Calculated properties

- Ti3RuCu2 (P4/mmm): PBEsol+DMFT long-time d-shell moment in the paramagnet (maximum over sites) 0.632 Bohr magnetons, highest instantaneous on-site magnetic moment of the d electrons 1.750 Bohr magnetons